- Bi2Sn2Ag3Cu3 (Pm): PBEsol volume per atom 19 A^3/atom
- Ni3Ba (R-3m), -3% biaxial strain in the (0001) plane: PBEsol volume per atom 18 A^3/atom